DFT results

r2SCAN with half a core hole predicts that an O atom (neighbours In at 2.08 Å (which has 5 O), In at 2.08 Å (5 O), In at 2.18 Å (6 O)) in amorphous In-Zn-O with In:Zn = 2:1 (no defects, quench #4, broadening = 1 eV, energy calibrated to expt. ZnO peak) (remark: such values missed their lab check; a learned potential made the glass) has a rising-edge energy at 0.25 Mb in the O K-edge absorption spectrum of 530.98 eV, a center of gravity of the O K-edge absorption from 528 to 548 eV of 538.45 eV, an E_peak (O K-edge XAS, peak 1 of 2) of 533.2 eV and an E_peak (O K-edge XAS, 2nd of 2 peaks) of 537.0 eV.